DFT results

- In₂Ga₂BAs₅ (1 0 0) surface in No. 119, 4.0 Å film: HSE06 (remark: doubtful: it includes the strain energy of another functional's geometry) surface energy per unit area 0.44 J/m²